{"compound": "Ba₂Zn₂P₂O", "space_group": "C2/m", "system": "valence-band holes", "method": "HSE06 + SOC", "Seebeck coefficient at 900 K (doping 1e+18 per cm³) [μV/K]": 735, "Seebeck coefficient at 900 K (doping 1e+19 per cm³) [μV/K]": 537, "Seebeck coefficient at 900 K (doping 1e+20 per cm³) [μV/K]": 341, "Seebeck coefficient at 900 K (doping 1e+21 per cm³) [μV/K]": 152}
{"compound": "BiAlS3", "space_group": "P21/c", "system": "electrons", "method": "HSE06 + SOC", "Seebeck coefficient at 900 K (doping 1e+18 per cm³) [μV/K]": -747, "Seebeck coefficient at 900 K (doping 1e+19 per cm³) [μV/K]": -548, "Seebeck coefficient at 900 K (doping 1e+20 per cm³) [μV/K]": -350, "Seebeck coefficient at 900 K (doping 1e+21 per cm³) [μV/K]": -151}
{"compound": "r-BS", "space_group": "R-3m", "system": "CB electrons", "method": "r²SCAN + SOC", "Seebeck coefficient at 900 K (doping 1e+18 per cm³) [μV/K]": -771, "Seebeck coefficient at 900 K (doping 1e+19 per cm³) [μV/K]": -572, "Seebeck coefficient at 900 K (doping 1e+20 per cm³) [μV/K]": -375, "Seebeck coefficient at 900 K (doping 1e+21 per cm³) [μV/K]": -181}
{"compound": "Cu₂ScGaO₄", "space_group": "P-3m1", "system": "CB electrons", "method": "r²SCAN + SOC", "Seebeck coefficient at 900 K (doping 1e+18 per cm³) [μV/K]": -548, "Seebeck coefficient at 900 K (doping 1e+19 per cm³) [μV/K]": -353, "Seebeck coefficient at 900 K (doping 1e+20 per cm³) [μV/K]": -168}
{"compound": "HP2-SiS₂", "system": "CB electrons", "method": "HSE06 + SOC", "Seebeck coefficient at 900 K (doping 1e+18 per cm³) [μV/K]": -652, "Seebeck coefficient at 900 K (doping 1e+19 per cm³) [μV/K]": -454, "Seebeck coefficient at 900 K (doping 1e+20 per cm³) [μV/K]": -257, "Seebeck coefficient at 900 K (doping 1e+21 per cm³) [μV/K]": -82}
{"compound": "Ba₂CaSnS₄", "space_group": "P2/m", "system": "CB electrons", "method": "HSE06 + SOC", "Seebeck coefficient at 900 K (doping 1e+18 per cm³) [μV/K]": -656, "Seebeck coefficient at 900 K (doping 1e+19 per cm³) [μV/K]": -458, "Seebeck coefficient at 900 K (doping 1e+20 per cm³) [μV/K]": -265, "Seebeck coefficient at 900 K (doping 1e+21 per cm³) [μV/K]": -106}
{"compound": "ZnIn₂Se₄", "space_group": "I-4", "system": "valence-band holes", "method": "r²SCAN + SOC", "Seebeck coefficient at 900 K (doping 1e+18 per cm³) [μV/K]": 699, "Seebeck coefficient at 900 K (doping 1e+19 per cm³) [μV/K]": 501, "Seebeck coefficient at 900 K (doping 1e+20 per cm³) [μV/K]": 308, "Seebeck coefficient at 900 K (doping 1e+21 per cm³) [μV/K]": 142}
{"compound": "Ba₃Sr₃As₄P₂", "space_group": "P-62m", "system": "CB electrons", "method": "r²SCAN + SOC", "remark": "The undoped crystal's own electrons and holes change the coefficient by 10 μV/K or more up to 10¹⁸ per cm³ at 600 K and up to 10¹⁹ at 900 K, and the second set's often at heavier doping and lower temperature too. Those values hang on the gap, and on giving electrons and holes the same relaxation time. r2SCAN usually makes a gap too narrow. HSE06 gives these bands a gap of 0.87 eV", "Seebeck coefficient at 900 K (doping 1e+18 per cm³) [μV/K]": -308, "Seebeck coefficient at 900 K (doping 1e+19 per cm³) [μV/K]": -369, "Seebeck coefficient at 900 K (doping 1e+20 per cm³) [μV/K]": -218, "Seebeck coefficient at 900 K (doping 1e+21 per cm³) [μV/K]": -99}
{"compound": "wurtz-stannite AgCd₂GaSe₄", "system": "CB electrons", "method": "HSE06 + SOC", "Seebeck coefficient at 900 K (doping 1e+18 per cm³) [μV/K]": -370, "Seebeck coefficient at 900 K (doping 1e+19 per cm³) [μV/K]": -186, "Seebeck coefficient at 900 K (doping 1e+20 per cm³) [μV/K]": -63}
{"compound": "LiP", "space_group": "P2₁/c", "system": "valence-band holes", "method": "r²SCAN + SOC", "remark": "The undoped crystal's own electrons and holes change the coefficient by 10 μV/K or more up to 10¹⁸ per cm³ at 900 K, and the second set's often at heavier doping and lower temperature too. Those values hang on the gap, and on giving electrons and holes the same relaxation time. r2SCAN usually makes a gap too narrow. HSE06 gives these bands a gap of 1.49 eV", "Seebeck coefficient at 900 K (doping 1e+18 per cm³) [μV/K]": 668, "Seebeck coefficient at 900 K (doping 1e+19 per cm³) [μV/K]": 502, "Seebeck coefficient at 900 K (doping 1e+20 per cm³) [μV/K]": 306, "Seebeck coefficient at 900 K (doping 1e+21 per cm³) [μV/K]": 126}
{"compound": "Na₂BaMg(PO₄)₂", "space_group": "P-3", "system": "CB electrons", "method": "HSE06 + SOC", "Seebeck coefficient at 900 K (doping 1e+18 per cm³) [μV/K]": -536, "Seebeck coefficient at 900 K (doping 1e+19 per cm³) [μV/K]": -340, "Seebeck coefficient at 900 K (doping 1e+20 per cm³) [μV/K]": -157}
{"compound": "YZnF₅", "space_group": "C2/c", "system": "CB electrons", "method": "HSE06 + SOC", "Seebeck coefficient at 900 K (doping 1e+18 per cm³) [μV/K]": -565, "Seebeck coefficient at 900 K (doping 1e+19 per cm³) [μV/K]": -368, "Seebeck coefficient at 900 K (doping 1e+20 per cm³) [μV/K]": -181}
{"compound": "C₂₆H₃₂N₄O₈Zn", "space_group": "P-1", "system": "valence-band holes", "method": "HSE06 + SOC", "remark": "The holes are so heavy that they may hop rather than move in bands, which the calculation assumes", "Seebeck coefficient at 900 K (doping 1e+18 per cm³) [μV/K]": 700, "Seebeck coefficient at 900 K (doping 1e+19 per cm³) [μV/K]": 501, "Seebeck coefficient at 900 K (doping 1e+20 per cm³) [μV/K]": 301, "Seebeck coefficient at 900 K (doping 1e+21 per cm³) [μV/K]": 76}
{"compound": "Ca₂GeSe₃", "space_group": "Immm", "system": "CB electrons", "method": "HSE06 + SOC", "Seebeck coefficient at 900 K (doping 1e+18 per cm³) [μV/K]": -623, "Seebeck coefficient at 900 K (doping 1e+19 per cm³) [μV/K]": -425, "Seebeck coefficient at 900 K (doping 1e+20 per cm³) [μV/K]": -232, "Seebeck coefficient at 900 K (doping 1e+21 per cm³) [μV/K]": -76}
{"compound": "LiHoO₂", "space_group": "P2₁/c", "system": "CB electrons", "method": "r²SCAN + SOC", "Seebeck coefficient at 900 K (doping 1e+18 per cm³) [μV/K]": -540, "Seebeck coefficient at 900 K (doping 1e+19 per cm³) [μV/K]": -343, "Seebeck coefficient at 900 K (doping 1e+20 per cm³) [μV/K]": -161}
{"compound": "Rb₃Sc(OH)₆", "space_group": "R-3c", "system": "valence-band holes", "method": "r²SCAN + SOC", "remark": "The holes are so heavy that they may hop rather than move in bands, which the calculation assumes", "Seebeck coefficient at 900 K (doping 1e+18 per cm³) [μV/K]": 880, "Seebeck coefficient at 900 K (doping 1e+19 per cm³) [μV/K]": 682, "Seebeck coefficient at 900 K (doping 1e+20 per cm³) [μV/K]": 483, "Seebeck coefficient at 900 K (doping 1e+21 per cm³) [μV/K]": 285}
{"compound": "CaNbVO₆", "space_group": "P-31c", "system": "valence-band holes", "method": "HSE06 + SOC", "Seebeck coefficient at 900 K (doping 1e+18 per cm³) [μV/K]": 856, "Seebeck coefficient at 900 K (doping 1e+19 per cm³) [μV/K]": 658, "Seebeck coefficient at 900 K (doping 1e+20 per cm³) [μV/K]": 459, "Seebeck coefficient at 900 K (doping 1e+21 per cm³) [μV/K]": 263}
{"compound": "BeSnAsP", "space_group": "I2₁2₁2₁", "system": "CB electrons", "method": "r²SCAN + SOC", "remark": "The undoped crystal's own electrons and holes change the coefficient by 10 μV/K or more up to 10¹⁸ per cm³ at 900 K, and the second set's often at heavier doping and lower temperature too. Those values hang on the gap, and on giving electrons and holes the same relaxation time. r2SCAN usually makes a gap too narrow. HSE06 gives these bands a gap of 1.33 eV", "Seebeck coefficient at 900 K (doping 1e+18 per cm³) [μV/K]": -589, "Seebeck coefficient at 900 K (doping 1e+19 per cm³) [μV/K]": -430, "Seebeck coefficient at 900 K (doping 1e+20 per cm³) [μV/K]": -246, "Seebeck coefficient at 900 K (doping 1e+21 per cm³) [μV/K]": -126}
{"compound": "La2O2(CN2)", "space_group": "P-3m1", "system": "electrons", "method": "HSE06 + SOC", "Seebeck coefficient at 900 K (doping 1e+18 per cm³) [μV/K]": -759, "Seebeck coefficient at 900 K (doping 1e+19 per cm³) [μV/K]": -560, "Seebeck coefficient at 900 K (doping 1e+20 per cm³) [μV/K]": -363, "Seebeck coefficient at 900 K (doping 1e+21 per cm³) [μV/K]": -169}
{"compound": "SrGaSbO₅", "space_group": "C2/c", "system": "CB electrons", "method": "r²SCAN + SOC", "Seebeck coefficient at 900 K (doping 1e+18 per cm³) [μV/K]": -502, "Seebeck coefficient at 900 K (doping 1e+19 per cm³) [μV/K]": -306, "Seebeck coefficient at 900 K (doping 1e+20 per cm³) [μV/K]": -132}
{"compound": "CaGa₂As₂", "space_group": "P6₃/mmc", "system": "valence-band holes", "method": "r²SCAN + SOC", "remark": "The undoped crystal's own electrons and holes change the coefficient by 10 μV/K or more up to 10¹⁸ per cm³ at 600 K and up to 10¹⁹ at 900 K, and the second set's often at heavier doping and lower temperature too. Those values hang on the gap, and on giving electrons and holes the same relaxation time. r2SCAN usually makes a gap too narrow. HSE06 gives these bands a gap of 0.47 eV", "Seebeck coefficient at 900 K (doping 1e+18 per cm³) [μV/K]": 25, "Seebeck coefficient at 900 K (doping 1e+19 per cm³) [μV/K]": 145, "Seebeck coefficient at 900 K (doping 1e+20 per cm³) [μV/K]": 95}
{"compound": "ZnHfF6", "space_group": "Fm-3m", "system": "holes", "method": "r²SCAN + SOC", "Seebeck coefficient at 900 K (doping 1e+18 per cm³) [μV/K]": 851, "Seebeck coefficient at 900 K (doping 1e+19 per cm³) [μV/K]": 652, "Seebeck coefficient at 900 K (doping 1e+20 per cm³) [μV/K]": 454, "Seebeck coefficient at 900 K (doping 1e+21 per cm³) [μV/K]": 255}
{"compound": "BaCaTe₄", "space_group": "P4/nbm", "system": "valence-band holes", "method": "r²SCAN + SOC", "remark": "The undoped crystal's own electrons and holes change the coefficient by 10 μV/K or more up to 10¹⁹ per cm³ at 600 K and up to 10¹⁹ at 900 K, and the second set's often at heavier doping and lower temperature too. Those values, of which some even have their sign reversed, hang on the gap, and on giving electrons and holes the same relaxation time. r2SCAN usually makes a gap too narrow. HSE06 gives these bands a gap of 0.80 eV", "Seebeck coefficient at 900 K (doping 1e+18 per cm³) [μV/K]": -5, "Seebeck coefficient at 900 K (doping 1e+19 per cm³) [μV/K]": 130, "Seebeck coefficient at 900 K (doping 1e+20 per cm³) [μV/K]": 168}
{"compound": "Ta2Mo2O11", "space_group": "R-3m", "system": "electrons", "method": "HSE06 + SOC", "Seebeck coefficient at 900 K (doping 1e+18 per cm³) [μV/K]": -639, "Seebeck coefficient at 900 K (doping 1e+19 per cm³) [μV/K]": -442, "Seebeck coefficient at 900 K (doping 1e+20 per cm³) [μV/K]": -254, "Seebeck coefficient at 900 K (doping 1e+21 per cm³) [μV/K]": -119}
{"compound": "HgZnSe₂", "space_group": "Pna2₁", "system": "CB electrons", "method": "r²SCAN + SOC", "remark": "The undoped crystal's own electrons and holes change the coefficient by 10 μV/K or more up to 10¹⁸ per cm³ at 900 K, and the second set's often at heavier doping and lower temperature too. Those values hang on the gap, and on giving electrons and holes the same relaxation time. r2SCAN usually makes a gap too narrow. HSE06 gives these bands a gap of 0.96 eV", "Seebeck coefficient at 900 K (doping 1e+18 per cm³) [μV/K]": -235, "Seebeck coefficient at 900 K (doping 1e+19 per cm³) [μV/K]": -135}
{"compound": "Hf₂Pt₂GaSb", "space_group": "I-42d", "system": "valence-band holes", "method": "r²SCAN + SOC", "remark": "The undoped crystal's own electrons and holes change the coefficient by 10 μV/K or more up to 10¹⁸ per cm³ at 900 K, and the second set's often at heavier doping and lower temperature too. Those values hang on the gap, and on giving electrons and holes the same relaxation time. HSE06 gives these bands a gap of 1.20 eV", "Seebeck coefficient at 900 K (doping 1e+18 per cm³) [μV/K]": 481, "Seebeck coefficient at 900 K (doping 1e+19 per cm³) [μV/K]": 483, "Seebeck coefficient at 900 K (doping 1e+20 per cm³) [μV/K]": 290, "Seebeck coefficient at 900 K (doping 1e+21 per cm³) [μV/K]": 116}
{"compound": "Ag₂Hf(BO₃)₂", "space_group": "C2/m", "system": "CB electrons", "method": "r²SCAN + SOC", "Seebeck coefficient at 900 K (doping 1e+18 per cm³) [μV/K]": -530, "Seebeck coefficient at 900 K (doping 1e+19 per cm³) [μV/K]": -334, "Seebeck coefficient at 900 K (doping 1e+20 per cm³) [μV/K]": -153}
{"compound": "Bi3ScO6", "space_group": "R-3", "system": "electrons", "method": "HSE06 + SOC", "Seebeck coefficient at 900 K (doping 1e+18 per cm³) [μV/K]": -724, "Seebeck coefficient at 900 K (doping 1e+19 per cm³) [μV/K]": -525, "Seebeck coefficient at 900 K (doping 1e+20 per cm³) [μV/K]": -328, "Seebeck coefficient at 900 K (doping 1e+21 per cm³) [μV/K]": -141}
{"compound": "YSc₂N₃", "space_group": "P-3m1", "system": "CB electrons", "method": "HSE06 + SOC", "Seebeck coefficient at 900 K (doping 1e+18 per cm³) [μV/K]": -541, "Seebeck coefficient at 900 K (doping 1e+19 per cm³) [μV/K]": -396, "Seebeck coefficient at 900 K (doping 1e+20 per cm³) [μV/K]": -207, "Seebeck coefficient at 900 K (doping 1e+21 per cm³) [μV/K]": -68}
{"compound": "X1-Y₂SiO₅", "system": "CB electrons", "method": "r²SCAN + SOC", "Seebeck coefficient at 900 K (doping 1e+18 per cm³) [μV/K]": -742, "Seebeck coefficient at 900 K (doping 1e+19 per cm³) [μV/K]": -544, "Seebeck coefficient at 900 K (doping 1e+20 per cm³) [μV/K]": -348, "Seebeck coefficient at 900 K (doping 1e+21 per cm³) [μV/K]": -169}
{"compound": "Ga₂SiSe", "space_group": "I-42d", "system": "valence-band holes", "method": "r²SCAN + SOC", "Seebeck coefficient at 900 K (doping 1e+18 per cm³) [μV/K]": 707, "Seebeck coefficient at 900 K (doping 1e+19 per cm³) [μV/K]": 513, "Seebeck coefficient at 900 K (doping 1e+20 per cm³) [μV/K]": 319, "Seebeck coefficient at 900 K (doping 1e+21 per cm³) [μV/K]": 143}
{"compound": "LaPO₄", "space_group": "P6₂22", "system": "valence-band holes", "method": "r²SCAN + SOC", "remark": "The holes are so heavy that they may hop rather than move in bands, which the calculation assumes", "Seebeck coefficient at 900 K (doping 1e+18 per cm³) [μV/K]": 837, "Seebeck coefficient at 900 K (doping 1e+19 per cm³) [μV/K]": 638, "Seebeck coefficient at 900 K (doping 1e+20 per cm³) [μV/K]": 440, "Seebeck coefficient at 900 K (doping 1e+21 per cm³) [μV/K]": 244}